formula	space group	functional	remark	theoretical bandgap [eV]
AlLiF$_{6}$	Fm$\bar{3}$m, no. 225	HSE06	doubtful: a missing or small moment may come from starting with too little spin, or none	0.00